First-principles data

PBEsol at r2SCAN's lattice gives the Cu–C complex (Cu(i)–C(O)) in monoclinic HfO2 [P21/c] (charge -1, at a 4-fold site of O, C1 symmetry, local vibrational mode: the only one) (remark: its lab check passed, but had no case like this; may lie within the host's longitudinal optical band) a harmonic wavenumber of 850 cm-1.
r2SCAN+rVV10 predicts that the band of the scissor of SiH2 bonded to Cl and Si (one mode per cell) at the reacting site after the step SiH3Cl(g) → SiH2Cl* + H* (at the two atoms of one dimer (bare Si and bare Si)) on clean Si(001)-2×1 (2.4 nm² cell) (remark: the product may have lower forms) has a harmonic wavenumber of 929 cm-1 and a harmonic wavenumber with D in place of H of 672 cm-1.